{"formula": "Ca2AgBiS4", "sg": "Fmm2", "xc": "r²SCAN", "remark": "signs depend on the cell's orientation", "piezoelectric stress coefficient (e15) [C/m²]": 1.97, "piezoelectric stress coefficient (e24) [C/m²]": 0.52, "piezoelectric stress coefficient (e31) [C/m²]": 1.32, "piezoelectric stress coefficient (e32) [C/m²]": 0.30, "piezoelectric stress coefficient (e33) [C/m²]": 1.67}
{"formula": "rhombohedral Sc5Ti3N8", "sg": "R-3m, rhombohedral", "xc": "r²SCAN", "thermal expansion at 300 K (a) [ppm/K]": 7.8, "thermal expansion at 300 K (b) [ppm/K]": 7.8, "thermal expansion at 300 K (c) [ppm/K]": 7.2}
{"formula": "monoclinic Cr3Sn2Se8", "sg": "C2/m, monoclinic", "case": "at 300 K", "xc": "r²SCAN", "frequency below which heat is carried in 100 nm grains (50%) [cm-1]": 43, "frequency below which heat is carried in 100 nm grains (90%) [cm-1]": 112}
{"formula": "triclinic NbSe2Cl2", "sg": "P-1, triclinic", "xc": "r2SCAN + spin-orbit coupling", "remark": "The undoped crystal's own electrons and holes change the coefficient by 10 μV/K or more up to 10¹⁸ per cm³ at 900 K, and the second set's often at heavier doping and lower temperature too. Those values hang on the gap, and on giving electrons and holes the same relaxation time. r2SCAN usually makes a gap too narrow. HSE06 gives these bands a gap of 1.87 eV", "undoped conductivity over relaxation time (best conducting, 600 K) [×10¹⁸ per Ω m s]": 0.00027, "undoped conductivity over relaxation time (best conducting, 900 K) [×10¹⁸ per Ω m s]": 0.018, "undoped conductivity over relaxation time (second, 600 K) [×10¹⁸ per Ω m s]": 0.00016, "undoped conductivity over relaxation time (second, 900 K) [×10¹⁸ per Ω m s]": 0.0098, "undoped conductivity over relaxation time (third, 600 K) [×10¹⁸ per Ω m s]": 4.8e-05, "undoped conductivity over relaxation time (third, 900 K) [×10¹⁸ per Ω m s]": 0.0031}
{"formula": "perovskite DyGaO3", "xc": "r²SCAN", "highest polar longitudinal frequency [cm-1]": 657}
{"formula": "trigonal IrSF", "sg": "P3m1, trigonal", "xc": "r2SCAN + spin-orbit coupling", "remark": "The undoped crystal's own electrons and holes change the coefficient by 10 μV/K or more up to 10¹⁸ per cm³ at 900 K, and the second set's often at heavier doping and lower temperature too. Those values hang on the gap, and on giving electrons and holes the same relaxation time. r2SCAN usually makes a gap too narrow. HSE06 gives these bands a gap of 1.90 eV", "undoped Seebeck coefficient (a, 600 K) [μV/K]": -172, "undoped Seebeck coefficient (a, 900 K) [μV/K]": -102, "undoped Seebeck coefficient (c, 600 K) [μV/K]": 351, "undoped Seebeck coefficient (c, 900 K) [μV/K]": 181}
{"formula": "alpha-quartz GeO2", "sg": "P3121, trigonal", "case": "holes", "xc": "PBEsol on HSE06 bands + spin-orbit coupling", "remark": "At their thermal speed the carriers would travel less than 0.5 nm between collisions, so transport in bands, which the calculation assumes, doesn't hold", "drift mobility at 300 K [cm²/(V s)]": 0.59, "weighted mobility at 300 K [cm²/(V s)]": 67, "diffusion coefficient at 300 K [cm²/s]": 0.015, "momentum relaxation time at 300 K [fs]": 2.4, "acoustic branches share of resistance to nearest 5 percent": 15, "conductivity mass at 300 K [m_e]": 7.0}
{"formula": "orthorhombic B", "sg": "Pnnm, orthorhombic", "xc": "r²SCAN", "strongest infrared line [cm-1]": 309, "strongest infrared line's intensity [km/mol]": 69.3, "total infrared intensity [km/mol]": 166, "highest polar longitudinal frequency [cm-1]": 1103}